Task: estimate the HSE06 result for Mg2LaCu in #216 (remark: doubtful: it includes the strain energy of another functional's geometry).
Answer: energy of formation -0.14 eV per atom

Q: What does revTPSS give for Ag2ZnIn in Cmmm (remark: doubtful: it includes the strain energy of another functional's geometry)?
A: The energy of formation is 0.01 eV per atom.

Task: estimate the r2SCAN result for SrPbSO6 in #149.
Answer: energy of formation -1.44 eV per atom

Q: What does r²SCAN+SOC give for SrCa2As2 in #164?
A: The energy of formation is -1.41 eV per atom.

Q: What does vdW-DF3-opt1 give for CuSbTe in #15 (remark: doubtful: it includes the strain energy of another functional's geometry)?
A: The energy of formation is 0.02 eV per atom.

Q: What does HSE06+D3(BJ) give for SnPt3S8 in #12?
A: The energy of formation is -0.56 eV per atom.

Q: What does PBEsol+D3 give for InAlB2P4 in #25 (remark: doubtful: it includes the strain energy of another functional's geometry)?
A: The energy of formation is -0.12 eV per atom.

Task: estimate the r2SCAN result for RhPS in #198.
Answer: energy of formation -0.86 eV per atom

Task: estimate the MACE-MPA-0+D3(BJ) (machine-learned potential) result for Be2Hg4TeSe5 in Cm.
Answer: energy of formation -0.33 eV per atom

Task: estimate the vdW-DF2 result for RbCsMgBr4 in #107.
Answer: energy of formation -2.10 eV per atom

Q: What does PBEsol give for SrPb3S4 in #221?
A: The energy of formation is -0.97 eV per atom.

Task: estimate the r2SCAN result for LaYCdZn in #99.
Answer: energy of formation -0.37 eV per atom

Task: estimate the r2SCAN result for cubic double perovskite strontium aluminum tantalate.
Answer: energy of formation -3.37 eV per atom

Q: What does LDA give for Tl3In5S4 in #156 (remark: doubtful: it includes the strain energy of another functional's geometry)?
A: The energy of formation is -0.31 eV per atom.

Q: What does PET-OMAD-S (machine-learned potential) give for Pt2CuAl in #225?
A: The energy of formation is -0.67 eV per atom.

Task: estimate the revTPSS result for Y2HfN3 in I4/mmm.
Answer: energy of formation -1.83 eV per atom

Q: What does MS2 give for LuBiO4 in #15 (remark: doubtful: it includes the strain energy of another functional's geometry)?
A: The energy of formation is -2.13 eV per atom.

Q: What does PBEsol give for CuSbS in #62?
A: The energy of formation is -0.15 eV per atom.

Task: estimate the revTPSS result for Ti2Pt2SnSi in #160.
Answer: energy of formation -0.83 eV per atom

Q: What does optB88-vdW give for PdPt7Ge2 in #8?
A: The energy of formation is -0.14 eV per atom.

Task: estimate the PBEsol result for NiAg2Cu3 in #10.
Answer: energy of formation 0.13 eV per atom

Task: estimate the rVV10 result for GaBiIn2S6 in #8.
Answer: energy of formation -0.57 eV per atom

Q: What does HSE06 give for Y3SnSb4 in #221 (remark: doubtful: it includes the strain energy of another functional's geometry)?
A: The energy of formation is -0.98 eV per atom.

Q: What does r2SCAN give for Cd5S3Te2 in #119?
A: The energy of formation is -0.69 eV per atom.

Task: estimate the LDA result for MgPtPdGe in #47.
Answer: energy of formation -0.60 eV per atom

Task: estimate the SevenNet-l3i5 (machine-learned potential) result for RuPdAl2 in #225.
Answer: energy of formation -0.83 eV per atom

Task: estimate the r2SCAN result for Cu2CdGeSTe3 in #8.
Answer: energy of formation -0.28 eV per atom

Task: estimate the vdW-DF result for TaRhCu2 in #139.
Answer: energy of formation -0.13 eV per atom

Q: What does r2SCAN give for NiAl2 in P-3m1?
A: The energy of formation is -0.31 eV per atom.

Task: estimate the HSE06 result for KNa2As in #225.
Answer: energy of formation -0.43 eV per atom

Task: estimate the mBEEF result for HfAuCu4 in #216 (remark: doubtful: it includes the strain energy of another functional's geometry).
Answer: energy of formation -0.31 eV per atom

Task: estimate the r2SCAN result for CaZn4Te5 in #119.
Answer: energy of formation -0.74 eV per atom